Computed values

Q: What does r2SCAN+D3(BJ)-ATM give for Mg3 S1 Te3 Zn1 (No. 160)?
A: The formation energy is -1.02 eV atom⁻¹.

Q: What does hybrid DFT (HSE06) give for KBiNb2O6 (potassium bismuth niobium oxide) (No. 99)?
A: The formation energy is -2.08 eV atom⁻¹.

Task: estimate the rev-vdW-DF2 result for Pt2AgB (Cmmm) (remark: doubtful: it includes the strain energy of another functional's geometry).
Answer: formation energy -0.01 eV atom⁻¹

Q: What does SCAN+rVV10 give for intermetallic ZnCo3Al2 (No. 123) (remark: doubtful: it includes the strain energy of another functional's geometry)?
A: The formation energy is -0.44 eV atom⁻¹.

Task: estimate the DFT (PBEsol) result for CdZn3Te3S (Amm2).
Answer: formation energy -0.46 eV atom⁻¹

When SnO2 (tetragonal, P42/mnm) is measured, the formation enthalpy is -580.7 kJ/mol (298 K).
Task: estimate the LAK result for fluorite-type tin(IV) oxide.
Answer: formation energy -1.74 eV atom⁻¹

Task: estimate the DFT (PBEsol) result for S2 Te1 Zn3 (No. 156).
Answer: formation energy -0.61 eV atom⁻¹

Task: estimate the DFT (r2SCAN) result for K2PdS2 (Cmc21).
Answer: formation energy -1.08 eV atom⁻¹

Task: estimate the DFT (r2SCAN) result for C2 Nb4 Si1 Zn1 (No. 187).
Answer: formation energy -0.54 eV atom⁻¹

Task: estimate the DFT (r2SCAN) result for BaTiPb2O6 (P4mm).
Answer: formation energy -2.20 eV atom⁻¹

Task: estimate the PET-MAD-S 1.6 (machine-learned potential) result for Cl1 F3 Hg2 Tl4 (No. 21).
Answer: formation energy -1.30 eV atom⁻¹

Q: What does PET-OMAD-S (machine-learned potential) give for Al4 N1 P3 (No. 38)?
A: The formation energy is -0.59 eV atom⁻¹.

Task: estimate the DFT (LDA) result for Ge1 Li1 N1 O1 (No. 59) (remark: doubtful: it includes the strain energy of another functional's geometry).
Answer: formation energy -1.34 eV atom⁻¹

Q: What does DFT (r2SCAN) give for intermetallic Mo2Ni4Al3Ga3 (No. 139)?
A: The formation energy is -0.36 eV atom⁻¹.

Q: What does MACE-MPA-0 (machine-learned potential) give for ordered Zr0.75Hf0.25Si (No. 6)?
A: The formation energy is -0.92 eV atom⁻¹.

Task: estimate the DFT (r2SCAN) result for F1 Na2 Rb1 Te1 (No. 123).
Answer: formation energy -1.77 eV atom⁻¹

Q: What does DFT (r2SCAN) give for CuBS2 (I-42d)?
A: The formation energy is -0.46 eV atom⁻¹.

As measured, Cs2ZrBr6 (Fm-3m) has a formation enthalpy of -1665 kJ/mol (298 K).
Q: What does WC give for cesium hexabromozirconate (No. 164) (remark: doubtful: it includes the strain energy of another functional's geometry)?
A: The formation energy is -1.81 eV atom⁻¹.

Task: estimate the r2SCAN+D3(BJ) result for Ba1 Li1 Na1 O4 Sn1 (No. 82).
Answer: formation energy -2.20 eV atom⁻¹

Q: What does LAK give for ordered In0.75Ga0.25Sb (No. 160) (remark: doubtful: it includes the strain energy of another functional's geometry)?
A: The formation energy is -0.29 eV atom⁻¹.

Q: What does DFT (r2SCAN) give for Ba2 Li2 S4 Se1 Zr1 (No. 12)?
A: The formation energy is -2.00 eV atom⁻¹.

Task: estimate the DFT (LDA) result for K1 La1 Se1 Te1 (No. 160).
Answer: formation energy -1.63 eV atom⁻¹

Task: estimate the rev-vdW-DF2 result for ordered Ga0.4Al0.6P (No. 160) (remark: doubtful: it includes the strain energy of another functional's geometry).
Answer: formation energy -0.56 eV atom⁻¹

Measurements on BeO (bromellite, P63mc) find a formation enthalpy of -145.7 kcal/mol.
Q: What does hybrid DFT (HSE06) give for β-beryllium monoxide?
A: The formation energy is -2.86 eV atom⁻¹.